Simulation summary

Task: estimate the r2SCAN+rVV10 result for the (213̄0)-oriented 180° domain wall in Al₀.₉₁₇Sc₀.₀₈₃N with the wurtzite structure (IDB* wall with one kink per 2.5 unit cells, moving by kink propagation, one random alloy configuration with 216 sites).
Answer: mean bond length of Al (inside a domain) 1.895 Å, mean bond length of Sc (inside a domain) 2.053 Å, mean bond length of Al (at the wall) 1.890 Å and mean bond length of Sc (at the wall) 2.050 Å

Q: What does ωB97M-V/SMD//B3LYP-D4 give for the third intermediate in the aqueous cleavage of the Si-O bond of Si(OSiH3)(OH)2-OSiH3 (a cluster model of SiO2) by HF (4 further explicit waters, etchant at 1 mol/L, associative path; at this point: adduct)?
A: The Si-O Wiberg bond order (bond to the leaving group) is 0.39, the intrinsic atomic orbital charge on the central Si is 1.92 e, the intrinsic atomic orbital charge on the leaving O is -0.86 e and the Si-F Wiberg bond order (new bond) is 0.52.

Task: estimate the DFT-PBEsol result for the band of the scissor of CH2 bonded to C and S (one mode per cell) at the reacting site after the step EtSH → SEt* + H* (EtSH dissociates at a bond to H) on bare Co(0001) (0.8 nm² cell) (remark: not checked against measurements; the product may have lower forms).
Answer: infrared intensity (per cell, field normal to the surface) 0.1 km/mol

Q: What does DD-PBE0 give for missing oxygen atom in amorphous In-Ga-Zn oxide with In, Ga and Zn in the atomic ratio 3:2:1 (E_F at CBM, ½O₂ as reference state, 174-atom structure no. 2) (remark: a learned potential made the glass; not checked against measurements; corrected for the glass's own relaxation)?
A: The formation energy at the most stable site (charge +2) is 2.32 eV.